Calculated properties

Formula & Symmetry & Functional & Result \\
\hline
RbN3 & P4/mmm & PET-MAD-S 1.6+D3(BJ) (machine-learned potential) & shear modulus (Hill average) 6.64 GPa; Young's modulus (Hill average) 18.08 GPa; elastic constant C11 31.45 GPa; elastic constant C12 9.03 GPa; elastic constant C13 14.45 GPa; elastic constant C33 74.01 GPa \\
Cd4TeS3 & P-43m & PET-OMAD-S (machine-learned potential) & shear modulus (Hill average) 15.84 GPa; Young's modulus (Hill average) 43.23 GPa; highest zone-centre vibration of the computed cell 264.5 cm⁻¹; energy of mixing from CdTe and CdS in the F-43m structure 28.92 meV/atom; Poisson's ratio (Hill average) 0.364; longitudinal speed of sound in a polycrystal 3.779 km/s \\